Computed values

NbSi₇C₄Ge₄ [P3m1, trigonal] was studied in PET-OMAD-S (machine-learned potential), where its lowest optical-branch frequency at the BZ center (negative for an imaginary mode) equals -63.22 cm⁻¹.
Ba₂ScNbO₆ [P4/mmm, tetragonal] was studied in AM05 (remark: doubtful: it includes the strain energy of another functional's geometry), where its heat of formation equals -3.22 eV per atom.
Within DFT-LDA, NbTi3Si4 [Pmmm] is found to have an electronic DOS in a window of about ±0.2 eV centered on the Fermi energy of 0.568 states/eV per atom.
IrNiCuAl3 [Cmcm] was studied in DFT (PBEsol) (remark: without LO-TO splitting), where its highest-frequency Γ mode without LO–TO splitting equals 406 cm⁻¹.